Simulation summary

When the reaction Ni(CH2CHCH2)(Cp)* → Ni(CH2CHCH2)* + (Cp)* on Ni/Si-terminated NiSi(111) precovered with 3.5 CH3 per nm² (1.16 nm² cell) is calculated with harmonic transition-state theory on rev-vdW-DF2 (remark: this method missed its lab check on clean surfaces' barriers; the layer rearranges into a higher form than its reference, and a lower one may exist; the barrier may be far too high, as the path may not begin at the reactant's lowest pose; may be too fast, as any rise to the separated fragments isn't counted), the log10 of the forward rate constant in s⁻¹ at 200 °C is 5.8, the log10 of the forward rate constant in s⁻¹ at 300 °C is 7.0 and the log10 of the forward rate constant in s⁻¹ at 400 °C is 7.8.
When intermediate 2 of the aqueous In(OH)2(H2O)-SbH2 + HBr reaction (In-Sb bond breaking, cluster model of InSb) (3 further explicit waters, etchant at 1 mol/L, its parts already together, a path on which the metal first binds the new group; at this point: with the bond whole and a new group other than water on the metal) is calculated with B3LYP-D4/C-PCM, the length of the In–Sb bond to the leaving group is 3.095 angstrom, the new In–Br bond length is 2.664 angstrom and the entering group–reaction centre–leaving group bond angle is 95 degrees.
When a sulfur–lithium defect pair (S(O)–Li(Zn)) in wurtzite zinc oxide (charge 0, spin 1/2, about Cs symmetry, nucleus: Zn with 3 O at 1.93 to 1.95 Å and 1 S at 2.30 Å, 2.3 Å from the atom with the most spin) is calculated with PBEsol on HSE06 geometries (remark: this charge is never the stable one; the isotropic part lacks core polarization), the ⁶⁷Zn isotropic hyperfine interaction A_iso is -7.53 MHz and the ⁶⁷Zn anisotropic hyperfine constant b (A∥ = a + 2b) is 1.37 MHz.
We ran optB88-vdW on rev-vdW-DF2 geometries on an ordered monolayer of the carboxylic acid C13H26O2 (R-COOH → RCOO* + H*, R = dodecyl, H* on a surface anion) on rutile TiO2, clean (110) surface (areal density 2.61 nm⁻², 1-molecule supercell) (remark: this kind of calculation missed its lab check; sensitive to the slab's thickness; such changes were mostly too negative) and found that its ΔWF upon coating (vacuum-level offset, band bending not included) is -1.46 eV.
We ran GGA-PBEsol on the band of the antisymmetric Si-C stretch of CH3 bonded to Si (mixed with the rock of CH3 bonded to Si; 2 modes per cell) at the reacting site before the step Cl* + SiMe3* → SiMe3Cl (earlier: SiMe3Cl dissociates at its bond to Cl) on bare Ir(111) (1.0 nm² cell) (remark: such values missed their lab check in r2SCAN+rVV10) and found that its intensity-weighted mean harmonic frequency is 648 cm^-1.
When an antimony–arsenic defect pair (Sb(Ge)–As(Ge)) in alpha-germanium (using measured cell parameters, net charge 0) is calculated with r²SCAN, the mean Bader charge on 3 Ge atoms at 2.7 Å from the defect centre is 0.09 e, the mean Bader charge on 3 Ge atoms at 3.8 Å from the defect centre is -0.03 e, the mean Bader charge on 3 Ge atoms at 4.0 Å from the defect centre is 0.01 e, the mean Bader charge on 3 Ge atoms at 4.3 Å from the defect centre is 0.03 e, the mean Bader charge on 3 Ge atoms at 5.0 Å from the defect centre is 0.01 e and the mean Bader charge on 3 Ge atoms at 6.4 Å from the defect centre is -0.02 e.
When the etch step (*N)2(*NH)HfF + HF(g) → (*N)2HfF2···*NH2 (HF adding across the Hf-N back bond (to *NH); Hf in place of the reacting Si atom; the site also has a dative bond to *NH) on β-Si3N4(0001) with 6.0 NH2 and 6.0 NH per nm² (1.50 nm² cell) is calculated with transition-state theory on r²SCAN+rVV10 (remark: this method missed its lab check on barriers), the decadic logarithm of the barrier-crossing frequency per vacant site in s⁻¹ from the gas at 1 Torr and 250 °C is 4.0, the decadic logarithm of the barrier-crossing frequency per vacant site in s⁻¹ from the gas at 1 Torr and 600 °C is 3.7, the log₁₀[k(25 °C)/s⁻¹] for reaction from the adsorbed complex is 1.4, the log₁₀[k(250 °C)/s⁻¹] for reaction from the adsorbed complex is 6.5 and the log₁₀[k(600 °C)/s⁻¹] for reaction from the adsorbed complex is 9.3.
We ran r²SCAN on an O vacancy with added 2 H near the interface of SiO2 on Si(001) (model 3) (a-SiO2 side of interface 1, d = 0.4 Å) (remark: one site in one model; shallow levels aren't counted) and found that its equilibrium charge state for any Fermi level position in the Si gap is 0.00 e.
We ran HSE on Ir on Ga's site in zinc-blende GaAs (F-43m) (charge +1, spin 1/2, about C3v symmetry, nucleus: Ga with 4 As at 2.45 to 2.46 Å, 7.97 Å from the atom with the most spin, mean of 3 alike) (remark: sensitive to the k-mesh) and found that its Voronoi spin population of the atom is 0.005 electrons, its net s-electron spin within the atom's projector augmented-wave sphere is 0.001 electrons and its integrated p spin density inside the atomic PAW sphere is 0.003 electrons.
When the recoil ejection of ZnCl from the surface of bare amorphous InGaZnO4 plus 6.0 HCl/nm² (simulated at 0 K in a 1.16 nm² cell, one trajectory: ZnCl (1 Zn-O and 2 Zn-Cl bonds to the surface, Zn 1.76 Å below the highest atom) kicked as a whole along the outward normal with 4.814 eV, the departing fragment being the kicked atoms plus any ligands held on them, less any that have broken away) is calculated with r²SCAN molecular dynamics (remark: may be off, as the trajectory didn't conserve energy well; a learned potential made the glass), the peak binding force on the escaping fragment is 1.59 eV/Å and the vertical rise of the escaping fragment at the force maximum is 2.15 angstrom.
We ran HSE06 ΔSCF on r²SCAN geometries on a nitrogen–magnesium defect pair (N(O)–Mg(Zr)) in baddeleyite (zirconium dioxide) (charge +3, on the O site with 3 Zr at 2.05 to 2.16 Å, atom: Mg with 6 O at 1.96 to 2.24 Å, part of the defect) (remark: such values missed their lab check, which had only other elements; the frozen core may make Mg's shifts 10 to 20% too large) and found that its Mg 2p core-level binding energy shift relative to substitutional Mg on the Zr site in charge state -2 is 1.12 eV.
When an O atom (bonded to 4 In; 2.72 Å from the defect) at interstitial H (charge -1; as H on metal; nearest metals In at 1.9 Å, In at 2.0 Å, In at 2.2 Å, In at 3.0 Å and Zn at 3.3 Å) in amorphous In-Zn oxide (In:Zn = 2:1) is calculated with LAK on r²SCAN geometries (remark: such values missed their lab check; a learned potential made the glass; usually not the lowest form at this charge; includes a lasting rearrangement of the glass), the C_Q(¹⁷O) is -1.39 MHz.
We ran HSE on Sc on Si's site next to interstitial O in 4H-SiC (P63mc) (in its lowest form at each charge) (remark: the spin is unsure; not checked against measurements) and found that its trap level Et − Ev (0/+) is 0.31 eV, its pressure coefficient of the (+1/0) transition level relative to the valence band maximum is 6 meV/GPa and its pressure coefficient of EC − ε(+1/0) is -4 meV/GPa.
When an O atom (bonded to 3 In and 1 Ga; 3.24 Å from the defect) at interstitial H (charge -1; as a hydroxyl; nearest metals In at 2.5 Å, In at 2.6 Å, In at 2.8 Å, In at 3.0 Å and In at 3.3 Å) in amorphous indium gallium oxide with an atomic In:Ga ratio of 3:1 is calculated with HSE06 on r²SCAN geometries (remark: such values missed their lab check; a learned potential made the glass; it may ionize in a larger cell; metals trap two of the electrons, and in HSE06 such forms are almost never as stable as charge +1), the C_Q(¹⁷O) is -1.62 MHz.
When the conversion of adsorbed CH3OH to adsorbed CH3O plus adsorbed hydrogen on Ru(10-15) covered beforehand by 2.2 TMM per nm² (1.35 nm² cell, tmm: trimethylenemethane) is calculated with harmonic transition-state theory on optB88-vdW//rev-vdW-DF2 (remark: the same calculation in rev-vdW-DF2 missed its lab check on clean surfaces' barriers; the layer rearranges into a lower form than its reference; the layer has a lower arrangement that the search missed; counts from the reactant's rearranged layer; the top may be too high, as its layer is in a higher form than the reactant's; the search may have missed a lower arrangement of the layer), the log10 of the forward rate constant in s⁻¹ at 200 °C is 9.6, the log10 of the forward rate constant in s⁻¹ at 300 °C is 10.1, the log10 of the forward rate constant in s⁻¹ at 400 °C is 10.6 and the log10 of the reverse rate constant in s⁻¹ at 300 °C, per site at unit coverages is 1.9.
When the reaction Ga(C2H5)2* → GaC2H5* + H* + C2H4(g) (β-hydride elimination; the group's β H atom goes to a surface Ga atom that is three or more bonds from its site) at two bonded surface atoms (Ga-H and Sb-Ga(C2H5)2) on otherwise bare GaSb(110) (A = 1.58 nm² per surface cell) is calculated with r²SCAN+rVV10, the transition-state interatomic distance of the H–Ga bond made in the reaction is 2.00 angstrom, the d(C–H) at the TS (bond cleaved) is 1.67 angstrom, the R(Ga-C) in the transition-state geometry, shorter of the two bonds broken is 2.11 angstrom, the R(Ga-C) in the transition-state geometry, longer of the two bonds broken is 2.39 angstrom and the lower limit of the transition-state imaginary frequency is 731 cm^-1.